DFT results

SevenNet-0 (machine-learned potential) run on Cs2PdHgI5Cl (space group Fmm2, #42) finished: highest zone-centre vibration of the computed cell = 233.8 cm⁻¹